Simulation summary

Within PBE, ordered SnS₀.₂₅Se₀.₇₅ in P4/mmm, No. 123 is found to have a ΔEf of -0.4 eV per atom.
A 2D sheet of GaS (uniaxial strain of +0.5% in the sheet plane, transverse to the shortest primitive vector) was studied in HSE06@PBE, where its calculated direct gap Eg,dir equals 3.281 eV.
Within PET-OMat-S (machine-learned potential), SnV4Ge5 in Imm2 is found to have an atomic volume of 18 A^3/atom.
ZrTiVN3 in P3m1 (-0.8% uniaxial strain along [1-100]) was studied in MS2, where its density of states N(E) averaged over approximately EF ± 0.2 eV equals 0.492 states/eV per atom.
Ta₂Si in I4/mcm, No. 140 ((100) in-plane biaxial strain of +2%) was studied in PBE (remark: without LO-TO splitting), where its highest phonon wavenumber at q = 0 (without LO–TO splitting) equals 400 cm-1.
Within r²SCAN, rock-salt PbSe in Fm-3m, No. 225 is found to have a directional harmonic mean hole mass ⟨1/mh*⟩⁻¹ of 0.136 m₀. When it is measured, the hole mass is 0.34 m_e (weighted average).
Within PBE, ordered NbSe₀.₅S₀.₅ in P-6m2, No. 187 is found to have a density of states N(E) averaged over approximately EF ± 0.2 eV of 0.748 states/eV per atom and a Fermi velocity averaged over the Fermi surface of 4.449 10⁵ m/s.
CdHg2Te3 in C2 (+3% uniaxial strain along [100]) was studied in LDA, where its calculated direct gap Eg,dir equals 0.572 eV.
Within MACE-MPA-0 (machine-learned potential), MgMnGe₂N₄ in Cm, No. 8 (remark: not the ground state) is found to have an atomic volume of 14 A^3/atom.
TlMgLaMoO6 in F-43m was studied in PBE, where its calculated band-gap energy equals 1.2 eV.
ReSTe in F-43m, No. 216 was studied in HSE06, where its calculated direct gap Eg,dir equals 1.124 eV.
Within PBE0@PBE, In₂GaAl₃N₆ in Cm, No. 8 ((001) biaxial strain, ε∥ = -3.6%, ε⊥ = 0) is found to have a calculated direct gap Eg,dir of 3.656 eV.